Simulation summary

(10$\bar{1}$0)-oriented Ta$_{2}$Ni$_{3}$Al surface [P6$_{3}$/mmc, #194], 4.2 Å thick layer by DFT-LDA => workfunction 3.93 eV
(1 0 1)-oriented Ti$_{5}$Rh$_{4}$Pd surface [P4/mmm, #123], 11.5 Å thick layer by SOGGA => workfunction 3.89 eV
(1 0 0)-oriented FeIr$_{2}$ surface [C2/m, #12], 14.0 Å thick layer by r2SCAN meta-GGA (remark: not the ground state; doubtful) => workfunction 5.04 eV
(10$\bar{1}$0)-oriented Nb$_{3}$W$_{2}$Mo$_{4}$ surface [P$\bar{3}$m1, #164], 3.9 Å thick layer by r2SCAN meta-GGA => workfunction 4.10 eV
TaPt$_{2}$, (001) slab, ~8 Å thick ({11-20} of the parent hexagonal lattice) by HSE03 (remark: doubtful: this k-mesh is coarse for a metal) => workfunction 3.97 eV
(0 0 1)-oriented RuPS surface [P2$_{1}$/c, #14], 8.1 Å thick layer by HSE06 hybrid DFT (remark: doubtful) => workfunction 5.05 eV
CoO2 [R-3m], sheet, 1 layer by PBEsol+SOC => workfunction 7.64 eV
(1 1 0)-oriented Cs$_{2}$TlMnCl$_{6}$ surface [Fm$\bar{3}$m, #225], 11.2 Å thick layer by HSE12s (remark: doubtful: this k-mesh is coarse for a metal) => workfunction 6.34 eV